Computed values

pair of neutral Be and In atoms in vacuum, pair potential normalized to the Coulomb repulsion of the bare nuclei, lowest electronic state obtained
functional: scalar-relativistic r²SCAN
remark: not checked against measurements
screening function at r = 0.4 Å: 0.113
screening function at r = 0.45 Å: 0.0931
screening function at r = 0.5 Å: 0.0783
screening function at r = 0.6 Å: 0.0566
screening function at r = 0.7 Å: 0.0399
screening function at r = 0.8 Å: 0.0279

two CsCl-type IrAl(110) crystals separated by 7 atomic planes of rock-salt TiN(111) with N termination, bottom/middle/top, surface cell ratio 6:10:6, ε$_{max}$ = 1.3%, in-plane rotation of close-packed rows between adjacent crystals 19° (lower interface), 19° (upper interface)
functional: r²SCAN
remark: this method missed its lab check; an idealized interface
work of adhesion at the upper TiN/IrAl interface: 1.91 J m-2

(0001)-oriented wurtzite Al$_{0.67}$Sc$_{0.33}$N between shorted (111)-oriented aluminum electrodes, 8 cation planes thick, ordered alloy with zigzag chains of the rarer cation, fcc Al strained to fit the film, abrupt single-domain model, with 1/3 O added for each outermost cation at its top interface, polarized away from the top interface
functional: TASK on r²SCAN+rVV10 geometries
remark: not checked against measurements; an electrode reconstructed; an electrode reconstructed in the reference capacitor
change in conduction band offset at the top electrode relative to the stoichiometric interface: 1.14 eV

Au3Cd5 [I4/mcm], r2SCAN structure
functional: HSE06 + Boltzmann transport with a constant relaxation time
remark: the same calculation in r2SCAN missed its lab check on Hall coefficients for a constant mean free path
ordinary R$_{H}$ at 295 K (H ∥ a, low-field limit, negative if electron-like): -4.27 ×10⁻¹⁰ m³/C
low-field ordinary Hall coefficient R$_{H}$ at 295 K for B ∥ c: -8.43 ×10⁻¹⁰ m³/C
orientation-averaged normal Hall coefficient at 295 K (low field, negative for n-type conduction): -5.66 ×10⁻¹⁰ m³/C

Ge(111)-H surface, reaction AsH3(g) + H* → AsH2* + H2(g) (exchange with a surface group; the two bonds swap partners) at a surface Ge atom, surface supercell of 1.25 nm²
functional: transition-state theory on HSE06-D3(BJ)//r²SCAN+rVV10
remark: not checked against measurements
log rate (base 10, s⁻¹ per free site) with the gas at 1 Torr as the initial state, at 300 °C: -10.8
log rate (base 10, s⁻¹ per free site) with the gas at 1 Torr as the initial state, at 400 °C: -8.7
log rate (base 10, s⁻¹ per free site) with the gas at 1 Torr as the initial state, at 500 °C: -7.1
log10 k (s⁻¹) for barrier crossing from the adsorbed state, 300 °C: -3.3
log10 k (s⁻¹) for barrier crossing from the adsorbed state, 400 °C: -1.0
log10 k (s⁻¹) for barrier crossing from the adsorbed state, 500 °C: 0.7

180° domain wall on the (10$\bar{1}$0) plane in wurtzite BeO, zigzag inversion domain wall, IDB* model
functional: r²SCAN+rVV10
remark: not checked against measurements
domain wall energy density: 229.8 mJ/m²
DW migration barrier (whole wall, one step): 511.4 mJ/m²
electric field at which the barrier to whole-wall motion vanishes at 0 K: 34 MV/cm
polarisation change across the domain wall: 248.6 μC/cm²

Sr-Hg compound Sr$_{3}$Hg$_{2}$ [No. 127], geometry optimized at the r²SCAN level
functional: HSE06 + Boltzmann transport with a constant relaxation time
remark: the same calculation in r2SCAN missed its lab check on Hall coefficients for a constant mean free path; a lower, magnetic state may exist; the mean Hall coefficient's sign depends on the scattering that is assumed
ordinary R$_{H}$ at 295 K (H ∥ a, low-field limit, negative if electron-like): -0.236 ×10⁻¹⁰ m³/C
low-field ordinary Hall coefficient R$_{H}$ at 295 K for B ∥ c: 0.118 ×10⁻¹⁰ m³/C
orientation-averaged normal Hall coefficient at 295 K (low field, negative for n-type conduction): -0.118 ×10⁻¹⁰ m³/C

amorphous oxide with a metal composition of In:Ga:Zn = 2:1:1, O atom (bonded to 2 In and 1 Ga; 2.61 Å from the defect) at interstitial H (charge -1; as H on metal; nearest metals In at 1.8 Å, In at 1.9 Å, Ga at 2.8 Å, In at 3.4 Å and Ga at 3.5 Å)
functional: r²SCAN
remark: not checked against measurements; a learned potential made the glass; usually not the lowest form at this charge; without the cell's charged background, about 0.2 eV higher per unit of positive charge; with the core hole its sign may differ
initial-state contribution to the O 1s binding energy shift from the average over O atoms in the defect-free film: -0.39 eV
defect-induced initial-state shift in the O 1s binding energy of the same atom: -0.40 eV

Mo(CO)2(NO)* dissociation into Mo(CO)2* and NO* on Mo(321)
functional: optB88-vdW//rev-vdW-DF2
remark: this method puts whole depositions too far uphill
reaction energy E$_{rxn}$, non-interacting separate adsorbates: 0.04 eV

nickel disilicide (NiSi$_{2}$), close-packed A-step edge (square microfacet) on the (111) face, fluorite structure, unreconstructed, terrace ending in a whole Si-Ni-Si layer, one layer high, from the vicinal (112) surface with terraces 8.8 Å wide, third lowest-energy edge termination in PBEsol at midway chemical potentials, whose least coordinated atom is Ni with 4 neighbours, with 1 fewer Si atom per period than the crystal and its terraces would have, mean over the Si atoms with 6 neighbours within 2.80 Å
functional: GGA-PBEsol
displacement Δz from the ideal bulk site along the outward normal of the vicinal surface: -0.10 angstrom
mean bond strain with respect to the bulk crystal: -1.9 %

a-InGaZnO$_{4}$, O atom (bonded to 1 In, 2 Ga and 1 Zn; 3.53 Å from the defect) at interstitial H (charge +1; as a hydroxyl; nearest metals In at 2.5 Å, In at 2.7 Å, Ga at 2.7 Å, Ga at 2.9 Å and In at 3.1 Å)
functional: r²SCAN
remark: such values missed their lab check; a learned potential made the glass
¹⁷O quadrupolar coupling constant C_Q: -2.30 MHz
quadrupole asymmetry parameter η: 0.80

W [Im-3m], Cl on W's site
functional: RPBE + defect scattering theory
remark: spin-orbit coupling would change it
dρ_0/dc (c → 0): 10.7 μΩ cm per at.%

polar orthorhombic Hf$_{0.5}$Zr$_{0.5}$O$_{2}$ with Te substituting for 12.5% of the cations, at zero stress, single quasirandom Hf$_{14}$Zr$_{14}$Te$_{4}$O$_{64}$ supercell without domain walls, tensor axes: 1 long axis, 3 along P (P = 0 in fluorite)
functional: DFT-LDA
remark: not checked against measurements
e$_{31}$: -1.33 C/m2
e$_{32}$: -1.19 C/m2
e$_{15}$: -0.31 C/m2
e$_{24}$: 0.62 C/m2

gas-phase reaction Ru(acac)2(cod) → Ru(acac)2 + cod, acac: acetylacetonato, cod: 1,5-cyclooctadiene
functional: r²SCAN-D4//PBE0-D3(BJ)
remark: not checked against measurements
DH_298 (bond dissociation enthalpy): 234.9 kJ mol⁻¹

the gas-phase dissociative ionization e⁻ + Al(OMe) → Al + OCH3⁺ (rearranged) + 2 e⁻
functional: B2GP-PLYP-D3(BJ)//ωB97X-D3(BJ)
remark: not checked against measurements
thermochemical threshold E$_{th}$(0 K): 12.22 eV

pašavaite (Pd$_{3}$Pb$_{2}$Te$_{2}$), r2SCAN cell and atomic positions, with b > c > a
functional: PBEsol + Boltzmann transport with a constant mean free path
remark: the same calculation in r2SCAN missed its lab check
1/(e·abs(mean R$_{H}$)) at 295 K: 2.16 ×10²² cm⁻³
μ$_{Hall}$/ℓ (T = 295 K, MFP ℓ in nm): 0.877 cm²/Vs

aqueous Ga(OH)$_{2}$(H$_{2}$O)-SbH$_{2}$ + HCl reaction (Ga–Sb cleavage, GaSb cluster model), 1 M pre-complexed etchant, +3 explicit H2O, new metal-ligand bond forms first
functional: ωB97M-V/C-PCM//B3LYP-D4
remark: this method missed its lab check; includes the metal's uptake of water; the metal may hold too few waters
Gibbs free energy change from the separated reactants to the product complex at 25 °C: -26.7 kJ mol⁻¹

gaseous Ta(iPr)F4⁺, doublet, cation of: tetrafluoro(isopropyl)tantalum
functional: ωB97X-D3(BJ)
r(Ta-C) (center to ligand): 2.505 angstrom
r(Ta-F) (center to ligand): 1.825 angstrom
smallest ∠(C–Ta–F): 81 degrees
widest C–Ta–F angle: 177 degrees
smallest angle subtended at tantalum by two bonded fluorine atoms: 97 degrees
maximum F–Ta–F valence angle: 119 degrees

a-Si$_{3}$N$_{4}$ with 4.3 NH$_{2}$/nm² and 4.3 NH/nm², reaction [C7H5O2]* + HfCl4 → Cl* + [C7H5O2]HfCl3 at a full inhibitor layer of benzoic acid (bound by PhCOOH + NH2* → C7H5O2* + NH3; 4.3 per nm²), 1.16 nm² supercell, gas pressure 10 Pa
functional: transition-state theory on ωB97M-V//r²SCAN+rVV10
remark: not checked against measurements; a higher saddle may lie on the way; its edge-sharing tetrahedra may be unusually reactive; one patch of a glass that a learned potential made; the slab has a lower form; with estimated vibrations
log10 of the net rate per site in s⁻¹ at 150 °C, ignoring competing reactions: -26.3
log10 of the net rate per site in s⁻¹ at 250 °C, ignoring competing reactions: -21.6
log10 of the net rate per site in s⁻¹ at 350 °C, ignoring competing reactions: -18.4

clean Ru(0001) surface, reaction TiCl4 → TiCl3* + Cl* at a full inhibitor layer of bis(dimethylamino)dimethylsilane (bound by SiMe2(NMe2)2 → SiC6H17N2* + ½ H2; 1.9 per nm²), supercell area of 1.57 nm²
functional: r²SCAN+rVV10
remark: the inhibitors move aside, over an unknown barrier
reacting Ti···Cl separation at the transition state: 2.98 angstrom
reacting Cl···Ru separation at the transition state: 2.82 angstrom

F_Te in free-standing monolayer 2H-WTe$_{2}$
functional: HSE
remark: such sites, shapes and spins missed their lab check
μ$_{spin}$, net, at charge +1: 0.0 Bohr magnetons
minimum F–W distance for defect charge +1: 2.24 angstrom
Bader charge of the F atom in charge state +1: -0.77 e
μ$_{spin}$, net, at charge 0: 1 Bohr magnetons
minimum F–W distance for defect charge 0: 2.15 angstrom
Bader charge of the F atom in charge state 0: -0.78 e

amorphous oxide with a metal composition of In:Ga:Zn = 2:1:3, O atom (bonded to 3 In and 2 Zn; 3.70 Å from the defect) at interstitial H (charge -1; as a hydroxyl; nearest metals Zn at 2.5 Å, Zn at 2.6 Å, In at 2.7 Å, In at 2.9 Å and Zn at 2.9 Å)
functional: r²SCAN
remark: such values missed their lab check; a learned potential made the glass; it may ionize in a larger cell; metals trap two of the electrons, and in HSE06 such forms are almost never as stable as charge +1
¹⁷O quadrupolar coupling constant C_Q: 1.21 MHz
quadrupole asymmetry parameter η: 0.53

an isolated pair of neutral Ca and Pd atoms, lowest electronic state found, relative to the separate atoms
functional: scalar-relativistic LDA
remark: not checked against measurements
interatomic potential at 1.2 Å: 42.15 eV
interatomic potential at 1.3 Å: 25.05 eV
interatomic potential at 1.4 Å: 14.07 eV
interatomic potential at 1.5 Å: 7.088 eV
interatomic potential at 1.6 Å: 2.715 eV
interatomic potential at 1.8 Å: -1.622 eV

TiO$_{2}$ in the rutile structure, (111) thin film, -3% in-plane biaxial strain, Cm symmetry
functional: r²SCAN+rVV10
remark: not checked against measurements
calculated electronic band gap: 2.2 eV

gas-phase dissociation OSiMe3⁺ (rearranged) → SiMe3 + O⁺, parent molecule: trimethylsiloxyl radical
functional: ωB97M-V//ωB97X-D3(BJ)
remark: not checked against measurements; unsure, as CCSD(T) disagrees
0 K dissociation energy: 12.90 eV

molybdenum disilicide (MoSi$_{2}$) [No. 139], isolated 0.68 nm thick (110) slab, number of atomic layers N = 3
functional: r²SCAN
remark: this method missed its lab check on elements' work functions
work function: 4.17 eV

wurtzite GaN with 16.7% La on the cation sublattice, (0001) thin film under +2% biaxial strain, one quasirandom Ga$_{40}$La$_{8}$N$_{48}$ supercell
functional: GGA-PBEsol
remark: not checked against measurements
c-axis longitudinal acoustic velocity with piezoelectric stiffening: 6.56 km s⁻¹

amorphous HfO$_{2}$ surface bearing 6.7 OH groups per nm², reaction O-H* + Ru(tmm)(CO)3 → O-Ru(CO)3(tmm·H)* (Ru(tmm)(CO)3 = tricarbonyl(trimethylenemethane)ruthenium) at a full inhibitor layer of acetylacetone (enol) (bound by Hacac + OH* → C5H7O2* + H2O; 3.3 per nm²), supercell area of 1.19 nm²
functional: ωB97M-V//r²SCAN+rVV10
remark: not checked against measurements; a higher saddle may lie on the way; a surface atom is drawn up, over an unknown barrier; an unconfirmed saddle; one patch of a glass that a learned potential made
E$_{TS}$ − E(separated reactants): 2.95 eV
surface reaction barrier starting from the adsorbed state: 3.57 eV
increase in TS energy caused by the inhibitor, relative to the uninhibited surface, each at its best site: 2.40 eV

gaseous ZrF⁻, triplet, anion of: zirconium monofluoride
functional: ωB97X-D3(BJ)
distance between Zr and F: 1.956 angstrom

dissociative (e,2e) reaction of gas-phase TaI$_{2}$ leading to neutral TaI and the I⁺ ion
functional: r²SCAN-D4//ωB97X-D3(BJ)
remark: not checked against measurements; includes a large, rough spin-orbit shift; a ground state's spin is unsure
thermochemical threshold E$_{th}$(0 K): 14.33 eV

P42/nmc tetragonal Hf$_{0.5}$Zr$_{0.5}$O$_{2}$ containing 12.5% titanium on the metal sites, polar-phase (001) in-plane lattice, ε$_{∥}$ = +2%, this phase in its lowest-energy epitaxial orientation, single quasirandom Hf$_{14}$Zr$_{14}$Ti$_{4}$O$_{64}$ supercell
functional: GGA-PBEsol
remark: not checked against measurements; the tetragonal cell is distorted, and is tetragonal only on average
tr(ε$_{∞}$)/3: 5.40

breaking of the Si-O bond in a cluster model of SiO$_{2}$, Si(OSiH$_{3}$)(OH)$_{2}$-OH, by HF with H$_{3}$O⁺ participation in the aqueous phase, reactants plus 3 explicit H2O, preformed etchant complex conc. 1 M, associative mechanism
functional: r²SCAN-D4/SMD//B3LYP-D4
remark: this method missed its lab check; the change with temperature is unreliable
log10(k$_{Eyring}$/s⁻¹) per bond at 80 °C with 1 mol/L pre-associated etchant: 2.4